{"compound": "P vacancy-H complex in the near-interface region of Al2O3 on In-terminated (001) InP", "system": "2.0 Å into the InP from interface 1, the upper cation-terminated (001) face of InP against Al2O3", "method": "HSE06", "remark": "one site in one model; the passivant doesn't stay bonded at the defect; includes a wider rearrangement of the stack; its depth differs with its charge; this method missed its lab check", "defect transition level (+2/0) above EV of InP [eV]": 0.73}